DFT-PBE run on ordered Mg0.5Cd0.5S (space group P3m1), uniaxial strain ∥ [1-100]: +1% finished: lowest optical phonon frequency at Γ (imaginary shown as negative) = 64.48 cm-1, relative permittivity εr (electronic contribution, averaged over directions) = 4.900, n_avg (long-wavelength limit, mean over directions) = 2.214
DFT-PBE run on ordered Sc0.8Al0.2N (space group I4/mmm), 10 GPa finished: lowest optical phonon frequency at Γ (imaginary shown as negative) = 109.4 cm-1
PET-MAD-S 1.6 (machine-learned potential) run on ordered InTe0.5S0.5 (space group Fmmm) finished: lowest optical phonon frequency at Γ (imaginary shown as negative) = -44.08 cm-1
DFT-r2SCAN run on ordered InP0.25As0.75 (space group Cm) finished: lowest optical phonon frequency at Γ (imaginary shown as negative) = 43.78 cm-1
SevenNet-l3i5 (machine-learned potential) run on Sc3Ti2N3O4 (space group I-4m2) finished: lowest optical phonon frequency at Γ (imaginary shown as negative) = -246.9 cm-1
PET-OMat-S (machine-learned potential) run on ordered GaTe0.5Se0.5, two-dimensional structure, +1% equibiaxial in-plane strain finished: lowest optical phonon frequency at Γ (imaginary shown as negative) = 46.82 cm-1
PET-MAD-S 1.6 (machine-learned potential) run on Al3AsSb2 (space group Imm2) finished: lowest optical phonon frequency at Γ (imaginary shown as negative) = 67.73 cm-1
PET-MAD-S 1.6 (machine-learned potential) run on Re (space group P63/mmc), +2% uniaxial strain along [0001] finished: lowest optical phonon frequency at Γ (imaginary shown as negative) = 77.17 cm-1
DFT (LDA) run on Ir2NiCuAl4 (space group Cmmm) finished: lowest optical phonon frequency at Γ (imaginary shown as negative) = 82.25 cm-1
PW91 run on ordered W0.5Mo0.5O3 (space group P4mm) finished: lowest optical phonon frequency at Γ (imaginary shown as negative) = -154.9 cm-1
SevenNet-l3i5 (machine-learned potential) run on SbMnO3 (space group P63/mmc) finished: lowest optical phonon frequency at Γ (imaginary shown as negative) = -122.2 cm-1
PET-OMAD-S (machine-learned potential) run on Al3P2N (space group Cmc21) finished: lowest optical phonon frequency at Γ (imaginary shown as negative) = 108.2 cm-1
PET-MAD-S 1.6 (machine-learned potential) run on half-Heusler MgCuSb finished: lowest optical phonon frequency at Γ (imaginary shown as negative) = 165.1 cm-1
DFT-PBE run on orthorhombic ferrous disulfide, (001)-plane biaxial strain: -2% finished: lowest optical phonon frequency at Γ (imaginary shown as negative) = 206.9 cm-1
DFT (LDA) run on NiSi (space group Pmmn), +3.6% biaxial strain in the (010) plane finished: lowest optical phonon frequency at Γ (imaginary shown as negative) = 180.0 cm-1
r²SCAN+SOC run on ordered GaP0.5As0.25Sb0.25 (space group R3m) finished: lowest optical phonon frequency at Γ (imaginary shown as negative) = 45.70 cm-1
DFT-PBEsol run on tantalum(IV) selenide (TaSe2), two-dimensional structure, in-plane uniaxial ε = +2%, ⊥ shortest lattice translation, other dimensions kept constant finished: lowest optical phonon frequency at Γ (imaginary shown as negative) = 132.8 cm-1
MACE-MPA-0 (machine-learned potential) run on Hf6GaPb (space group Pm-3) finished: lowest optical phonon frequency at Γ (imaginary shown as negative) = 51.55 cm-1
DFT-PBEsol run on cuprous tetrachloroaluminate (CuAlCl4) (space group P-42c) finished: lowest optical phonon frequency at Γ (imaginary shown as negative) = 54.10 cm-1
DFT-PBE run on dicesium oxide (Cs2O) (space group R-3m), uniaxial strain ∥ [1-100]: -3% finished: lowest optical phonon frequency at Γ (imaginary shown as negative) = 46.09 cm-1
PET-OMat-S (machine-learned potential) run on FeCo4Ni3 (space group P-4m2) finished: lowest optical phonon frequency at Γ (imaginary shown as negative) = 157.1 cm-1
DFT-r2SCAN run on half-Heusler HfCoBi finished: lowest optical phonon frequency at Γ (imaginary shown as negative) = 149.8 cm-1
SevenNet-0 (machine-learned potential) run on Ag3HBr2 (space group P-3m1) finished: lowest optical phonon frequency at Γ (imaginary shown as negative) = -486.6 cm-1
DFT-PBEsol run on HfSn2SiO8 (space group Cmmm) finished: lowest optical phonon frequency at Γ (imaginary shown as negative) = 72.72 cm-1, relative permittivity εr (electronic contribution, averaged over directions) = 4.400, n_avg (long-wavelength limit, mean over directions) = 2.098
vdW-DF2 run on MoSeTe (space group R3m), [1-100]–[11-20] shear strain: +4.5% finished: lowest optical phonon frequency at Γ (imaginary shown as negative) = 117.9 cm-1
PET-OMAD-S (machine-learned potential) run on ordered Mg0.25Hg0.25Zn0.5O (space group P3m1), [0001]–[1-100] shear strain: +4.5% finished: lowest optical phonon frequency at Γ (imaginary shown as negative) = 24.81 cm-1
SevenNet-0 (machine-learned potential) run on LuIn3 (space group Pm-3m) finished: lowest optical phonon frequency at Γ (imaginary shown as negative) = 54.27 cm-1
DFT-PBEsol run on delafossite CuScO2 (space group R-3m) finished: lowest optical phonon frequency at Γ (imaginary shown as negative) = 134.7 cm-1, relative permittivity εr (electronic contribution, averaged over directions) = 6.066
vdW-DF-cx run on ZrMoN2 (space group P-6m2), (0001)-plane biaxial strain: +1% finished: lowest optical phonon frequency at Γ (imaginary shown as negative) = 134.0 cm-1
DFT-PBEsol run on Y2PtZn (space group P4/mmm), (001)-plane biaxial strain: -0.5% finished: lowest optical phonon frequency at Γ (imaginary shown as negative) = 87.63 cm-1
Stillinger-Weber (force field) run on ordered Cd0.5Hg0.5S (space group P-4m2), in the CdHgSe2 lattice finished: lowest optical phonon frequency at Γ (imaginary shown as negative) = 98.15 cm-1
PET-OMAD-S (machine-learned potential) run on ordered TiSi0.5Ge0.5 (space group P2/m), (001)-plane biaxial strain: +1.5% finished: lowest optical phonon frequency at Γ (imaginary shown as negative) = 109.5 cm-1